Relaxed structures from a DFT study of Be on Al's site at the threading edge (a-type) dislocation in AlN (P63mc)

They can include metastable forms and reference structures, such as a clean host or a free molecule. Learned potentials proposed many of the starting structures, and made any amorphous part.

The defect in the dipole's cell (Al339BeN340, charge -1), relaxed in r2SCAN:
680
Lattice="26.4386 0 -0.0002 1.6211 26.9622 -0.0001 0 0 9.9566" pbc="T T T"
Be 19.735 22.193 0.174
N 9.005 9.058 1.824
N 22.252 16.177 1.831
N 23.633 18.936 1.821
N 19.969 22.006 1.764
N 22.144 0.132 1.899
N 18.878 0.2 1.9
N 25.442 0.221 1.897
N 2.333 0.394 1.896
N 15.545 0.404 1.898
N 5.657 0.576 1.898
N 12.232 0.59 1.899
N 8.949 0.667 1.9
N 20.542 2.817 1.895
N 23.771 2.808 1.896
N 0.602 2.902 1.896
N 17.293 2.916 1.899
N 3.918 3.073 1.898
N 13.984 3.106 1.9
N 7.279 3.29 1.901
N 10.631 3.314 1.903
N 18.992 5.525 1.895
N 22.17 5.468 1.892
N 25.354 5.494 1.893
N 2.138 5.611 1.898
N 15.784 5.66 1.901
N 5.429 5.827 1.905
N 12.495 5.889 1.909
N 8.984 6.247 1.933
N 20.662 8.187 1.885
N 23.725 8.161 1.884
N 26.781 8.238 1.884
N 17.625 8.306 1.886
N 3.348 8.422 1.882
N 14.646 8.503 1.883
N 6.236 8.71 1.86
N 11.784 8.784 1.858
N 22.21 10.868 1.874
N 25.2 10.898 1.874
N 19.234 10.975 1.878
N 1.711 11.075 1.877
N 16.306 11.188 1.881
N 4.616 11.333 1.874
N 13.402 11.411 1.874
N 7.505 11.603 1.861
N 10.501 11.63 1.86
N 23.707 13.547 1.86
N 20.752 13.617 1.865
N 26.628 13.724 1.87
N 17.858 13.883 1.879
N 3.09 13.984 1.876
N 14.936 14.08 1.878
N 6.012 14.213 1.873
N 9.005 14.304 1.871
N 12.002 14.255 1.873
N 25.131 16.343 1.853
N 1.566 16.64 1.873
N 19.413 16.576 1.877
N 16.473 16.76 1.878
N 4.5 16.853 1.876
N 13.517 16.911 1.878
N 7.493 16.969 1.877
N 10.514 16.987 1.878
N 21.081 19.227 1.873
N 26.392 19.283 1.864
N 18.097 19.417 1.872
N 2.894 19.484 1.875
N 5.92 19.613 1.88
N 15.101 19.561 1.881
N 8.987 19.67 1.882
N 12.057 19.651 1.882
N 24.036 21.749 1.896
N 27.37 22.012 1.889
N 4.169 22.188 1.888
N 16.846 22.158 1.886
N 7.365 22.297 1.888
N 10.537 22.329 1.889
N 13.695 22.28 1.888
N 22.112 24.403 1.906
N 25.47 24.485 1.899
N 2.383 24.687 1.894
N 18.703 24.686 1.898
N 5.683 24.859 1.893
N 15.416 24.855 1.895
N 8.939 24.961 1.894
N 12.171 24.96 1.894
Al 22.254 17.898 2.439
Al 22.646 20.451 2.421
Al 25.821 21.014 2.448
Al 18.443 21.208 2.402
Al 20.332 23.661 2.407
Al 22.149 1.94 2.474
Al 18.903 2.003 2.474
Al 25.419 2.02 2.474
Al 2.291 2.184 2.476
Al 15.603 2.192 2.476
Al 5.629 2.375 2.477
Al 12.278 2.391 2.477
Al 8.959 2.479 2.476
Al 20.568 4.614 2.478
Al 23.764 4.605 2.477
Al 0.548 4.695 2.479
Al 17.361 4.713 2.479
Al 3.82 4.859 2.482
Al 14.099 4.894 2.482
Al 7.169 5.074 2.505
Al 10.735 5.109 2.498
Al 19.105 7.321 2.482
Al 22.185 7.263 2.48
Al 25.276 7.289 2.481
Al 1.912 7.402 2.484
Al 16.06 7.454 2.485
Al 4.92 7.594 2.487
Al 13.082 7.652 2.487
Al 7.767 7.903 2.49
Al 10.279 7.955 2.498
Al 20.693 9.979 2.479
Al 23.713 9.951 2.478
Al 26.724 10.03 2.48
Al 17.707 10.105 2.481
Al 3.246 10.22 2.48
Al 14.775 10.307 2.48
Al 6.151 10.49 2.476
Al 11.879 10.555 2.477
Al 9.011 10.756 2.475
Al 22.212 12.647 2.474
Al 25.208 12.677 2.475
Al 19.238 12.765 2.477
Al 1.711 12.869 2.476
Al 16.335 12.996 2.477
Al 4.618 13.124 2.477
Al 13.419 13.2 2.478
Al 7.53 13.355 2.48
Al 10.494 13.38 2.48
Al 23.725 15.306 2.467
Al 20.735 15.39 2.47
Al 26.643 15.508 2.471
Al 17.882 15.697 2.472
Al 3.093 15.78 2.475
Al 14.955 15.877 2.477
Al 6.025 15.989 2.479
Al 12 16.031 2.479
Al 9.009 16.075 2.479
Al 25.094 18.111 2.457
Al 1.484 18.437 2.472
Al 19.527 18.412 2.462
Al 4.441 18.639 2.476
Al 16.568 18.56 2.472
Al 13.562 18.698 2.475
Al 7.468 18.751 2.477
Al 10.52 18.769 2.477
Al 2.608 21.255 2.464
Al 15.252 21.35 2.466
Al 5.798 21.395 2.47
Al 12.108 21.438 2.472
Al 8.961 21.455 2.473
Al 23.809 23.559 2.457
Al 27.198 23.791 2.465
Al 17.027 23.936 2.461
Al 4.072 23.972 2.469
Al 7.333 24.086 2.472
Al 10.556 24.119 2.473
Al 13.774 24.068 2.47
Al 22.117 26.231 2.467
Al 25.426 26.293 2.469
Al 2.324 26.476 2.472
Al 18.789 26.453 2.469
Al 15.477 26.644 2.472
Al 5.65 26.651 2.472
Al 8.94 26.759 2.473
Al 12.199 26.758 2.473
N 7.733 7.824 4.345
N 10.306 7.855 4.347
N 9.014 10.726 4.333
N 23.735 15.276 4.34
N 20.715 15.352 4.348
N 22.241 17.841 4.302
N 25.094 18.085 4.325
N 18.399 21.191 4.341
N 20.345 23.756 4.349
N 18.901 2.032 4.387
N 22.152 1.965 4.386
N 25.424 2.047 4.385
N 2.295 2.216 4.386
N 15.6 2.222 4.388
N 5.635 2.405 4.391
N 12.272 2.419 4.392
N 8.959 2.503 4.392
N 20.57 4.628 4.382
N 23.765 4.621 4.382
N 0.547 4.714 4.383
N 17.364 4.729 4.385
N 3.818 4.883 4.387
N 14.103 4.914 4.39
N 7.192 5.113 4.394
N 10.724 5.137 4.397
N 19.11 7.318 4.374
N 22.187 7.264 4.374
N 25.274 7.29 4.373
N 1.901 7.397 4.371
N 16.075 7.442 4.373
N 4.891 7.573 4.365
N 13.115 7.624 4.367
N 23.715 9.941 4.367
N 20.69 9.966 4.368
N 26.732 10.017 4.367
N 17.7 10.085 4.369
N 3.254 10.2 4.367
N 14.771 10.283 4.37
N 6.157 10.463 4.358
N 11.876 10.524 4.357
N 22.209 12.629 4.358
N 19.221 12.737 4.363
N 25.222 12.657 4.358
N 1.729 12.847 4.364
N 16.321 12.969 4.369
N 4.635 13.101 4.365
N 13.406 13.176 4.366
N 7.54 13.334 4.355
N 10.489 13.359 4.356
N 26.658 15.486 4.355
N 17.868 15.666 4.366
N 3.108 15.758 4.365
N 14.942 15.854 4.369
N 6.035 15.973 4.364
N 11.991 16.015 4.365
N 9.009 16.062 4.364
N 1.481 18.416 4.362
N 19.514 18.367 4.361
N 16.564 18.541 4.371
N 4.441 18.628 4.369
N 7.467 18.746 4.371
N 13.556 18.687 4.371
N 10.517 18.764 4.371
N 22.634 20.513 4.365
N 25.811 21.021 4.383
N 2.602 21.262 4.381
N 15.247 21.349 4.378
N 5.794 21.403 4.379
N 12.106 21.443 4.378
N 8.959 21.462 4.378
N 23.815 23.585 4.391
N 27.199 23.818 4.383
N 4.074 23.996 4.382
N 17.023 23.962 4.384
N 7.334 24.105 4.382
N 10.555 24.135 4.382
N 13.77 24.086 4.382
N 22.119 26.266 4.393
N 25.432 26.324 4.387
N 2.329 26.509 4.385
N 18.788 26.497 4.386
N 5.654 26.681 4.386
N 15.472 26.674 4.387
N 8.942 26.783 4.386
N 12.196 26.781 4.386
Al 5.42 5.836 4.943
Al 12.515 5.893 4.941
Al 8.998 6.302 4.865
Al 9.008 8.999 4.945
Al 23.582 18.907 4.932
Al 24.011 21.755 4.95
Al 18.875 0.221 4.962
Al 22.141 0.151 4.961
Al 25.442 0.246 4.961
Al 2.334 0.423 4.962
Al 15.549 0.423 4.965
Al 5.66 0.599 4.962
Al 12.237 0.606 4.962
Al 8.952 0.684 4.961
Al 20.54 2.831 4.963
Al 23.771 2.826 4.963
Al 0.601 2.926 4.962
Al 17.293 2.933 4.962
Al 3.918 3.099 4.96
Al 13.989 3.124 4.961
Al 7.282 3.318 4.955
Al 10.634 3.334 4.955
Al 18.997 5.531 4.963
Al 22.17 5.476 4.964
Al 25.35 5.505 4.962
Al 2.129 5.623 4.959
Al 15.797 5.666 4.958
Al 20.662 8.183 4.967
Al 23.724 8.16 4.966
Al 26.779 8.235 4.967
Al 17.628 8.297 4.967
Al 3.344 8.41 4.967
Al 14.655 8.485 4.967
Al 6.239 8.679 4.958
Al 11.78 8.744 4.959
Al 22.208 10.859 4.967
Al 25.206 10.889 4.967
Al 19.226 10.961 4.968
Al 1.721 11.06 4.967
Al 16.298 11.168 4.966
Al 4.629 11.312 4.965
Al 13.394 11.388 4.966
Al 7.52 11.575 4.964
Al 10.494 11.602 4.965
Al 23.711 13.535 4.965
Al 20.739 13.6 4.966
Al 26.64 13.71 4.964
Al 17.846 13.863 4.963
Al 3.106 13.964 4.965
Al 14.926 14.061 4.967
Al 6.027 14.194 4.967
Al 11.993 14.237 4.968
Al 9.008 14.29 4.966
Al 22.244 16.161 4.955
Al 25.128 16.331 4.957
Al 19.406 16.55 4.959
Al 1.57 16.621 4.962
Al 16.472 16.746 4.967
Al 4.506 16.837 4.968
Al 13.514 16.898 4.969
Al 7.497 16.96 4.968
Al 10.514 16.978 4.968
Al 21.108 19.135 4.978
Al 26.354 19.26 4.963
Al 18.122 19.415 4.974
Al 2.876 19.473 4.968
Al 5.914 19.61 4.969
Al 12.062 19.649 4.969
Al 15.113 19.554 4.969
Al 8.987 19.669 4.968
Al 27.354 22.024 4.959
Al 19.865 22.11 5.038
Al 4.161 22.202 4.964
Al 16.866 22.163 4.966
Al 7.364 22.309 4.965
Al 10.541 22.337 4.966
Al 13.707 22.286 4.966
Al 22.094 24.426 4.963
Al 25.463 24.509 4.959
Al 2.378 24.713 4.962
Al 18.715 24.708 4.966
Al 5.683 24.881 4.963
Al 15.426 24.868 4.963
Al 8.943 24.978 4.963
Al 12.177 24.974 4.963
N 6.236 8.71 6.838
N 11.784 8.783 6.837
N 9.005 9.058 6.802
N 7.506 11.603 6.839
N 10.501 11.63 6.838
N 23.707 13.547 6.839
N 20.752 13.617 6.844
N 26.628 13.724 6.848
N 9.005 14.304 6.85
N 22.252 16.177 6.81
N 25.131 16.342 6.83
N 23.634 18.93 6.791
N 21.082 19.215 6.85
N 26.393 19.283 6.843
N 20.013 21.979 6.807
N 22.143 0.13 6.878
N 18.878 0.197 6.878
N 25.442 0.22 6.876
N 2.333 0.394 6.874
N 15.548 0.398 6.877
N 5.658 0.575 6.876
N 12.234 0.588 6.877
N 8.949 0.667 6.878
N 20.541 2.816 6.874
N 23.77 2.807 6.874
N 0.602 2.902 6.875
N 17.293 2.915 6.877
N 3.919 3.073 6.876
N 13.985 3.104 6.878
N 7.28 3.29 6.879
N 10.631 3.314 6.881
N 18.992 5.525 6.873
N 22.169 5.468 6.871
N 25.354 5.494 6.872
N 2.138 5.611 6.876
N 15.784 5.66 6.879
N 5.429 5.827 6.884
N 12.496 5.889 6.888
N 8.984 6.247 6.911
N 20.662 8.187 6.863
N 23.725 8.161 6.862
N 26.781 8.238 6.862
N 17.625 8.306 6.864
N 3.348 8.422 6.86
N 14.647 8.502 6.861
N 22.21 10.867 6.853
N 25.2 10.898 6.852
N 19.234 10.975 6.856
N 1.711 11.075 6.856
N 16.306 11.188 6.86
N 4.616 11.333 6.853
N 13.402 11.412 6.852
N 17.858 13.883 6.858
N 3.09 13.984 6.855
N 14.937 14.081 6.856
N 6.012 14.213 6.851
N 12.002 14.256 6.851
N 1.566 16.64 6.852
N 19.412 16.575 6.856
N 16.475 16.762 6.856
N 4.5 16.853 6.854
N 13.518 16.911 6.856
N 7.493 16.969 6.855
N 10.514 16.987 6.856
N 18.105 19.43 6.857
N 2.895 19.484 6.854
N 5.921 19.613 6.859
N 15.105 19.562 6.858
N 8.988 19.67 6.86
N 12.059 19.651 6.861
N 24.039 21.748 6.869
N 27.371 22.012 6.865
N 4.169 22.188 6.866
N 16.868 22.151 6.863
N 7.366 22.297 6.867
N 10.538 22.329 6.867
N 13.701 22.279 6.866
N 22.104 24.394 6.89
N 25.47 24.484 6.878
N 2.383 24.687 6.872
N 18.718 24.667 6.873
N 5.683 24.859 6.871
N 15.419 24.851 6.87
N 8.94 24.961 6.872
N 12.172 24.96 6.872
Al 23.726 15.305 7.446
Al 26.643 15.508 7.449
Al 22.257 17.895 7.43
Al 25.095 18.11 7.435
Al 22.672 20.443 7.419
Al 25.827 21.014 7.43
Al 2.609 21.255 7.442
Al 15.26 21.349 7.448
Al 5.798 21.395 7.449
Al 23.811 23.555 7.445
Al 27.198 23.79 7.444
Al 17.028 23.933 7.445
Al 4.072 23.972 7.448
Al 13.775 24.068 7.45
Al 25.425 26.292 7.449
Al 22.148 1.938 7.453
Al 18.902 2.001 7.454
Al 25.419 2.019 7.453
Al 2.291 2.184 7.454
Al 15.605 2.188 7.456
Al 5.629 2.375 7.455
Al 12.278 2.39 7.455
Al 8.959 2.479 7.455
Al 20.568 4.612 7.456
Al 23.763 4.605 7.456
Al 0.548 4.694 7.457
Al 17.361 4.712 7.458
Al 3.82 4.859 7.46
Al 14.099 4.892 7.461
Al 7.169 5.074 7.484
Al 10.736 5.108 7.477
Al 19.105 7.321 7.46
Al 22.185 7.263 7.458
Al 25.276 7.289 7.459
Al 1.912 7.402 7.462
Al 16.06 7.454 7.463
Al 4.92 7.594 7.465
Al 13.083 7.652 7.465
Al 7.767 7.903 7.468
Al 10.279 7.955 7.477
Al 20.693 9.979 7.458
Al 23.713 9.951 7.457
Al 26.724 10.03 7.458
Al 17.707 10.105 7.46
Al 3.246 10.219 7.458
Al 14.776 10.307 7.458
Al 6.151 10.49 7.454
Al 11.879 10.555 7.456
Al 9.011 10.756 7.454
Al 22.212 12.647 7.452
Al 25.209 12.677 7.453
Al 19.238 12.765 7.456
Al 1.711 12.869 7.454
Al 16.335 12.996 7.456
Al 4.618 13.124 7.455
Al 13.419 13.201 7.456
Al 7.53 13.355 7.458
Al 10.495 13.38 7.458
Al 20.735 15.389 7.451
Al 17.882 15.697 7.454
Al 3.094 15.78 7.454
Al 14.956 15.878 7.456
Al 6.025 15.989 7.457
Al 12.001 16.031 7.458
Al 9.009 16.075 7.458
Al 1.484 18.437 7.451
Al 19.527 18.41 7.452
Al 4.441 18.639 7.454
Al 16.572 18.564 7.456
Al 13.564 18.699 7.455
Al 7.469 18.751 7.455
Al 10.521 18.769 7.455
Al 18.454 21.208 7.477
Al 12.111 21.438 7.451
Al 8.962 21.455 7.451
Al 20.335 23.645 7.496
Al 7.333 24.086 7.45
Al 10.557 24.119 7.451
Al 22.114 26.226 7.452
Al 18.794 26.442 7.454
Al 2.324 26.476 7.45
Al 15.478 26.641 7.451
Al 5.65 26.651 7.451
Al 8.94 26.759 7.451
Al 12.199 26.758 7.451
N 1.901 7.396 9.35
N 4.891 7.572 9.344
N 13.116 7.624 9.345
N 7.733 7.824 9.323
N 10.306 7.855 9.325
N 23.715 9.941 9.345
N 20.69 9.966 9.346
N 26.732 10.017 9.345
N 17.701 10.085 9.348
N 3.254 10.2 9.346
N 14.772 10.283 9.348
N 6.157 10.463 9.337
N 11.876 10.524 9.336
N 9.014 10.726 9.311
N 22.209 12.629 9.337
N 19.221 12.738 9.341
N 25.221 12.658 9.337
N 1.729 12.847 9.342
N 16.322 12.97 9.348
N 4.635 13.101 9.343
N 13.407 13.177 9.344
N 7.54 13.334 9.334
N 10.489 13.359 9.334
N 23.732 15.279 9.318
N 20.713 15.354 9.327
N 26.658 15.485 9.333
N 17.872 15.671 9.346
N 3.108 15.758 9.343
N 14.946 15.857 9.347
N 6.036 15.973 9.343
N 11.993 16.016 9.344
N 9.01 16.063 9.342
N 22.228 17.851 9.289
N 25.097 18.081 9.304
N 1.483 18.415 9.34
N 19.521 18.384 9.343
N 4.441 18.628 9.347
N 7.468 18.746 9.349
N 10.518 18.764 9.35
N 22.683 20.491 9.342
N 18.899 2.026 9.366
N 22.15 1.959 9.365
N 25.423 2.046 9.363
N 2.294 2.216 9.364
N 15.6 2.218 9.366
N 5.635 2.405 9.369
N 12.272 2.419 9.37
N 8.958 2.504 9.37
N 20.57 4.626 9.361
N 23.764 4.619 9.36
N 0.547 4.713 9.361
N 17.364 4.727 9.363
N 3.818 4.883 9.365
N 14.103 4.913 9.368
N 7.192 5.113 9.372
N 10.724 5.137 9.375
N 19.11 7.317 9.352
N 22.186 7.263 9.352
N 25.274 7.289 9.351
N 16.075 7.442 9.351
N 16.572 18.549 9.35
N 13.559 18.689 9.35
N 25.822 21.022 9.362
N 18.43 21.237 9.377
N 2.604 21.262 9.359
N 5.795 21.403 9.357
N 12.106 21.443 9.356
N 15.249 21.353 9.355
N 8.959 21.462 9.356
N 23.815 23.576 9.371
N 20.307 23.694 9.398
N 27.2 23.818 9.362
N 4.074 23.996 9.361
N 17.011 23.969 9.36
N 7.334 24.105 9.36
N 10.554 24.136 9.36
N 13.768 24.087 9.361
N 22.112 26.25 9.372
N 25.43 26.321 9.366
N 2.329 26.509 9.363
N 18.787 26.483 9.365
N 5.654 26.681 9.364
N 15.469 26.674 9.365
N 8.942 26.783 9.364
N 12.195 26.782 9.365
Al 8.999 6.302 9.843
Al 22.134 0.141 9.938
Al 18.871 0.21 9.939
Al 25.44 0.245 9.939
Al 2.334 0.423 9.94
Al 15.551 0.415 9.942
Al 5.66 0.6 9.94
Al 12.236 0.606 9.94
Al 8.952 0.684 9.939
Al 20.539 2.828 9.941
Al 23.769 2.823 9.94
Al 0.601 2.925 9.94
Al 17.293 2.93 9.94
Al 3.918 3.099 9.939
Al 13.989 3.122 9.939
Al 7.282 3.318 9.933
Al 10.634 3.334 9.933
Al 18.997 5.53 9.941
Al 22.169 5.475 9.942
Al 25.349 5.504 9.94
Al 2.129 5.623 9.937
Al 15.797 5.666 9.936
Al 5.42 5.836 9.921
Al 12.516 5.893 9.919
Al 20.662 8.183 9.945
Al 23.723 8.16 9.944
Al 26.779 8.234 9.945
Al 17.628 8.297 9.945
Al 3.344 8.409 9.945
Al 14.655 8.485 9.945
Al 6.239 8.679 9.936
Al 11.781 8.744 9.937
Al 9.008 8.999 9.923
Al 22.208 10.86 9.945
Al 25.205 10.889 9.946
Al 19.226 10.961 9.946
Al 1.721 11.06 9.945
Al 16.299 11.169 9.944
Al 4.629 11.312 9.943
Al 13.394 11.389 9.944
Al 7.52 11.575 9.942
Al 10.494 11.602 9.943
Al 23.709 13.537 9.943
Al 20.739 13.603 9.944
Al 26.64 13.709 9.942
Al 17.848 13.867 9.941
Al 3.106 13.964 9.943
Al 14.927 14.063 9.945
Al 6.028 14.194 9.945
Al 11.994 14.238 9.946
Al 9.008 14.29 9.944
Al 22.24 16.168 9.933
Al 25.128 16.329 9.935
Al 1.57 16.621 9.941
Al 19.411 16.566 9.936
Al 4.507 16.837 9.946
Al 16.477 16.754 9.945
Al 13.516 16.899 9.947
Al 7.497 16.96 9.946
Al 10.514 16.978 9.947
Al 23.584 18.898 9.915
Al 21.11 19.202 9.946
Al 26.355 19.259 9.94
Al 2.876 19.473 9.947
Al 18.137 19.452 9.947
Al 5.914 19.61 9.947
Al 12.064 19.649 9.947
Al 15.119 19.559 9.946
Al 8.988 19.669 9.946
Al 24.014 21.746 9.929
Al 27.357 22.024 9.938
Al 4.162 22.202 9.943
Al 16.886 22.168 9.943
Al 7.364 22.309 9.944
Al 10.542 22.337 9.944
Al 13.71 22.286 9.943
Al 22.057 24.387 9.941
Al 25.458 24.505 9.937
Al 2.378 24.713 9.94
Al 18.726 24.672 9.945
Al 5.683 24.881 9.942
Al 15.426 24.868 9.942
Al 8.942 24.978 9.942
Al 12.177 24.974 9.942
